formula, theory, remark, result
Y(0001)/monolayer GaTe junction, r²SCAN+rVV10 with HSE06 band edges, "the sheet didn't stay whole; this method failed a lab check: a barrier's change between two contacts, against spectra", Schottky barrier height for electrons 1.01 eV; Schottky barrier height for holes 1.12 eV
"film of Pd(100) [Fm-3m] on BaZrO3(100) [Pm-3m], coincidence cell 2", r²SCAN+rVV10 with HSE06 band edges, this method failed a lab check: a barrier's change between two metals on one substrate, Schottky barrier height for electrons 1.83 eV; Schottky barrier height for holes 2.85 eV
Ce(001) on ZrO2-ended BaZrO3(001) (cubic perovskite structure), r²SCAN+rVV10 with HSE06 band edges, -, Schottky barrier height for electrons 0.371 eV
film of Zr3Al3C5(0001) [P6_3/mmc] on BAs(111)B [F-43m], r²SCAN+rVV10 with HSE06 band edges, this method failed a lab check: a barrier's change between two metals on one substrate, Schottky barrier height for electrons 1.53 eV; Schottky barrier height for holes 0.229 eV
Fm-3m VN(100) on Fm-3m LiF(100), r²SCAN+rVV10 with HSE06 band edges, this method failed a lab check: a barrier's change between two metals on one substrate, Schottky barrier height for electrons 4.62 eV; Schottky barrier height for holes 7.23 eV
Pnma NiSi(011) on Fm-3m CdF2(111), r²SCAN+rVV10 with HSE06 band edges, this method failed a lab check: a barrier's change between two metals on one substrate, Schottky barrier height for electrons 0.0109 eV; Schottky barrier height for holes 5.21 eV
film of DyH2(111) [Fm-3m] on Al2O3(0001) [R-3c], r²SCAN+rVV10 with HSE06 band edges, this method failed a lab check: a barrier's change between two metals on one substrate; 4f levels left out, Schottky barrier height for electrons 3.58 eV; Schottky barrier height for holes 4.62 eV
Pnma Co2Si(101) on Pna21 BiInO3(100), r²SCAN+rVV10 with HSE06 band edges, this method failed a lab check: a barrier's change between two metals on one substrate, Schottky barrier height for electrons 1.78 eV; Schottky barrier height for holes 2.06 eV